crystal	symmetry	theory	atomic volume [Å³ per atom]
Ta₃Ru₅B₂	P4/mbm, No. 127	r²SCAN+rVV10	13